Calculated properties

SrPdAu2 in R-3m
functional: r²SCAN
energy width ΔE of the hyperbolic window: 0.00 eV
mean interband ε″ (800–2500 nm): 37

Au<sub>6</sub>Mg<sub>5</sub>Y in P2/m
functional: r²SCAN
energy width ΔE of the hyperbolic window: 0.00 eV
mean interband ε″ (800–2500 nm): 53

InY in Pnma
functional: r²SCAN
energy width ΔE of the hyperbolic window: 0.00 eV
mean interband ε″ (800–2500 nm): 31

Cu<sub>11</sub>Sr<sub>3</sub> in Immm
functional: r²SCAN
energy width ΔE of the hyperbolic window: 0.00 eV
mean interband ε″ (800–2500 nm): 35

GaPt<sub>4</sub>Ca<sub>2</sub>Si<sub>3</sub> in P-4m2
functional: r²SCAN
energy width ΔE of the hyperbolic window: 0.00 eV
mean interband ε″ (800–2500 nm): 44

GaCuNiCa<sub>2</sub> in Imm2
functional: r²SCAN
energy width ΔE of the hyperbolic window: 0.00 eV
mean interband ε″ (800–2500 nm): 30

SnAl<sub>6</sub>Ga<sub>12</sub> in R-3m
functional: r²SCAN
energy width ΔE of the hyperbolic window: 0.00 eV
mean interband ε″ (800–2500 nm): 120

MoV<sub>5</sub>Sb<sub>2</sub> in P-4m2
functional: r²SCAN
energy width ΔE of the hyperbolic window: 0.00 eV
mean interband ε″ (800–2500 nm): 45